First-principles data

| crystal | system | functional | remark | core-level C 1s binding-energy shift (relative to C bonded to 2 H and 2 C in gaseous Ru(chd)(CO)3, after adding the adsorbate-free surface's work function) [eV] | final-state (screening) part of the C 1s shift (relative to C bonded to 2 H and 2 C in gaseous Ru(chd)(CO)3, after adding the adsorbate-free surface's work function) [eV] |
|---|---|---|---|---|---|
| pristine copper (111) substrate | C atom (bonded to 2 H and 2 C; one of 2 alike) of intact adsorbed tricarbonyl(1,3-cyclohexadiene)ruthenium, 1.14 nm⁻² coverage | r2SCAN ΔSCF on r2SCAN+rVV10 geometries | not checked against measurements; at best metastable, as a reacted form is lower; the hole is probably overscreened in this small cell; a charge-transfer final state, so the main line may lie higher | -0.44 | -1.49 |